First-principles data

r²SCAN run on Ag2TlRbTe2 (space group P-3m1, no. 164), 25% unlike-species pairs, P-3m1 ordering finished: volume = 32.3 A^3/atom
r²SCAN run on MgFeCl6 (space group R-3) (remark: doubtful: the average over energy may be far from the value at the Fermi level itself, and can even change the other way) finished: density of states within about 0.2 eV of the Fermi energy = 0.712 states/eV per atom, spin polarisation in the vicinity of the Fermi level = 78.81 %
WC run on PtAg3 (space group Pm-3m) finished: ⟨vF⟩ = 8.245 10⁵ m/s
r²SCAN run on PtLaSbO6 (space group P-31c, no. 163) finished: theoretical VBM–CBM gap = 2.76 eV
SevenNet-l3i5 (machine-learned potential) run on Cd7Pt (space group Fm-3m, no. 225) finished: formation energy = -0.07 eV/atom
GGA-PBEsol run on ScRhIn5 (space group P4/mmm), +0.5% uniaxial strain along [100] finished: density of states within about 0.2 eV of the Fermi energy = 0.329 states/eV per atom, strain energy = 0.175 meV per atom, uniaxial tensile stress (negative in compression) = 0.590 GPa
OFR2 run on InGeP (space group P3m1, no. 156), using the AlGeP cell parameters finished: median ħω of optical transitions = 4.212 eV
r²SCAN run on Ag2TlCsBr4 (space group I222, no. 23) finished: electron effective mass = 1.54 mₑ
r²SCAN run on cadmium hafnate (CdHfO3) (space group R-3, no. 148), under 6 GPa finished: volume = 12.7 A^3/atom
GGA-PBEsol run on Au2Pd7 (space group P-31m, no. 162) (remark: without LO-TO splitting) finished: ω_max(Γ) = 202 1/cm
PET-OMat-S (machine-learned potential) run on MnGaAl3 (space group Imma) finished: volume = 15.6 A^3/atom
AM05 run on Ti2ZrBaO7 (space group C2, no. 5) finished: theoretical VBM–CBM gap = 3.77 eV
DSH run on C2H3AgClN (space group P2_1/m, no. 11), under 3 GPa finished: theoretical VBM–CBM gap = 5.78 eV
HSE06+D3 run on Ti3ZrS8 (space group P2/m, no. 10) finished: mass density = 3.245 g/cm^3, average nearest-neighbor distance = 2.429 Å
r²SCAN run on Ti2Zr2Ge3 (space group C2/m, no. 12) finished: mass density = 5.777 g/cm^3, average nearest-neighbor distance = 2.568 Å, lattice parameter a = 12.13 Å, b = 3.838 Å, unit-cell edge length c = 6.244 Å, interaxial angle β in the conventional cell = 101.2 deg
GGA-PBEsol run on Al3GaNb2 (space group R-3m, no. 166) finished: elastic constant C44 = 92.09 GPa, Poisson's ratio νH in the Hill approximation = 0.246, longitudinal sound velocity vl (polycrystalline) = 6.691 km/s, shear sound speed (polycrystalline) = 3.885 km/s, elastic-constant Debye temperature TD = 515.6 K
MVS run on TaVSi3C5 (space group P3m1) finished: density of states within about 0.2 eV of the Fermi energy = 0.300 states/eV per atom
BLYP run on InAu (space group P2_1/m, no. 11) finished: density of states within about 0.2 eV of the Fermi energy = 0.284 states/eV per atom, ⟨vF⟩ = 11.01 10⁵ m/s
SevenNet-l3i5 (machine-learned potential) run on Al8Ga4PtCoY2 (space group I4/mmm, no. 139) finished: softest optical mode frequency at q = 0 (negative if unstable) = 56.05 1/cm
HSE run on Cs3Ag2I (space group P4/mmm), -1.5% uniaxial strain along [100] finished: volume = 48.5 A^3/atom
r²SCAN run on CoRu2Mo (space group Cmcm, no. 63) finished: density of states within about 0.2 eV of the Fermi energy = 0.653 states/eV per atom
GGA-PBEsol run on AgBC4P4 (space group P-43m, no. 215) finished: electron effective mass = 1.81 mₑ
HSE run on Al4CuAg2 (space group R3m, no. 160), -1% (0001) biaxial strain finished: volume = 15.7 A^3/atom
SG4 run on CoMoV3Ti3 (space group R3, no. 146) finished: density of states within about 0.4 eV of the Fermi energy = 1.216 states/eV per atom
GGA-PBEsol run on CuNiLaNaAs2 (space group P-6m2, no. 187), -0.8% (0001) biaxial strain finished: density of states within about 0.4 eV of the Fermi energy = 0.510 states/eV per atom, strain energy = 1.665 meV per atom, average in-plane normal stress (+ tensile, − compressive) = -1.706 GPa
v2-sregTM run on RuTiBa4O8 (space group Cmmm, no. 65), -1% axial strain in the [010] direction finished: largest local magnetic moment (spin contribution) = 1.342 μ_B
HSE run on Mo2Ni2Si3Ge (space group P4mm, no. 99) finished: formation energy = -0.11 eV/atom
r²SCAN run on In2CuPt2MnTi2 (space group P-4m2, no. 115), using the Ti2MnPt2CuAl2 cell parameters finished: density of states within about 0.2 eV of the Fermi energy = 0.297 states/eV per atom, Hill shear modulus = 83.11 GPa, E_VRH = 227.0 GPa, elastic constant C11 = 432.9 GPa, elastic constant C12 = 148.9 GPa, elastic constant C13 = 260.3 GPa
GGA-PBEsol run on Tl4CdHgSi2Se8 (space group P-42m) (remark: doubtful) finished: extinction coefficient k at 589 nm = 0.938
PET-OMat-S (machine-learned potential) run on Bi4SrBaO12 (space group C2/m, no. 12), +1.6% (001) biaxial strain finished: volume = 17.8 A^3/atom
r²SCAN run on RbKCuP (space group P21/m) finished: formation energy = -0.41 eV/atom
WC run on FeWTa2 (space group P4/mmm, no. 123), spin-paired calculation (remark: doubtful: it includes the strain energy of another functional's geometry) finished: energy relative to the ferromagnetically initialized state = 0.48 meV per Fe atom